Within RPBE, the (10-12) surface of Sc2Co3Ga [P-3m1] (remark: on (10−12), next to Co, Ga and Sc) is found to have a final-state energy EFS for N2 dissociation (adjacent fragments, RPBE) of -2.20 eV. Within RPBE, the (110) surface of Mg4Ni4RuRh3In4 [P-43m] (remark: on the Mg2Ni2RuRhIn2 side of (110), next to In, Mg, Ni and Ru) is found to have a final-state energy EFS for N2 dissociation (adjacent fragments, RPBE) of -0.20 eV.